Computed values

DD-PBE0 on HSE06 geometries predicts that a nearest-neighbor Zn$_\text{Si}$–B$_\text{Si}$ pair in diamond cubic silicon (charge 0, spin 1/2, about Cs symmetry, nucleus: B with 3 Si at 2.04 Å, part of the defect, 4.29 Å from the atom with the most spin) (remark: the ground state is unsure; probably depends on the cell's size) has an isotropic ¹¹B hyperfine coupling constant of 0.10 MHz, a ¹¹B anisotropic hyperfine constant b (A∥ = a + 2b) of -0.70 MHz, an e²qQ/h for ¹¹B of 3.52 MHz and a Voronoi spin population of the atom of 0.011 electrons. B2GP-PLYP-D3(BJ)//ωB97X-D3(BJ) predicts that the gas-phase dissociation GeH(NMe2) → GeH + NMe2 (remark: not checked against measurements) has a D_0 of 3.40 eV. r2SCAN + SOC + Boltzmann transport with a constant mean free path predicts that YIr2Si2 (space group I4/mmm) (r2SCAN structure) (remark: not checked against measurements) has an orbital contribution to the transverse MR ratio (3-axis avg., B·λ = 100 T·nm) of 0.45 %, an orbital contribution to the transverse MR ratio (3-axis avg., B·λ = 1000 T·nm) of 17 %, a longitudinal orbital MR (three-axis average, field × mean free path = 100 T nm) of 0.28 % and a longitudinal orbital MR (three-axis average, field × mean free path = 1000 T nm) of 11 %. BEEF-vdW on rescaled rev-vdW-DF2 geometries predicts that Al/Sc-terminated Al$_{3}$Sc(111) with one outermost Al atom replaced by O (off-site relaxation of O) (remark: the same calculation in rev-vdW-DF2 missed its lab check on pure metals; metastable, as a structure with a displaced host atom lies lower) has an O_Al defect formation energy with chemical potentials from gas-phase H$_{2}$O minus H$_{2}$ for O and the elemental solid for Al of -0.41 eV and an energy of segregation from the corresponding site 4.9 Å deep to this site (negative if favorable) of -1.00 eV. r2SCAN+rVV10 gives methanesulfonic acid adsorbed on amorphous HfO$_{2}$ surface with an OH density of 6.7 nm⁻² (surface cell area 1.19 nm²) (remark: one patch of a glass that a learned potential made) a μ$_{cell}$(after adsorption) − μ$_{cell}$(before adsorption), positive for the positive end outward of -0.26 e Å, a zero-point correction to the adsorption energy, ΔE$_{ZPE}$ of 0.02 eV and a harmonic-limit adsorption entropy at 250 °C, 1 bar of -185 J/(mol K). LAK on r2SCAN geometries predicts that an O atom (bonded to 3 In and 1 Zn; 3.27 Å from the defect) at interstitial H (charge -1; as H on metal; nearest metals Zn at 1.7 Å, In at 2.0 Å, In at 3.0 Å, Zn at 3.1 Å and In at 3.5 Å) in amorphous indium gallium zinc oxide with an atomic ratio of In:Ga:Zn = 5:1:3 (remark: such values missed their lab check; a learned potential made the glass; usually not the lowest form at this charge) has a C_Q (e²qQ/h) of ¹⁷O of 3.09 MHz. r²SCAN gives the substitutional-interstitial Al-C pair (Al on the Rh site) in Rh (rhodium) (space group Fm$\bar{3}$m) (108-atom host supercell) (remark: not checked against measurements) a binding energy of the lowest-energy configuration found (positive = attractive) of 0.111 eV. PBE0-D3(BJ) on r2SCAN+rVV10 geometries predicts that one H2 molecule in a-ZrO$_{2}$ (guest in the most stable position of one cell, its centre 2.39 Å from the nearest atom of the empty glass, nearest guest–host pair H–O at 2.18 Å) (remark: not checked against measurements; a learned potential made the glass; for the intact gas, which may also react with the glass) has a solution energy (relative to the free gas, negative if bound) of -0.03 eV.